[optB88-vdW//rev-vdW-DF2] Ru(CH2CHCHCH2) adsorbed on Ru(0001) precovered with 11.8 O per nm², 1.02 nm² cell (remark: the same calculation in rev-vdW-DF2 missed its lab check on clean surfaces): formation energy referenced to solid Ru and gas-phase CH4 and H2 = 4.46 eV, ΔΔE_ads vs. clean surface (positive = weaker binding) = 0.63 eV